Simulation summary

## (101̄1) Ga₃Ni₃Ge₂ surface (R3m, no. 160), no spin
r2SCAN meta-GGA results
specific surface energy: 1.23 J/m2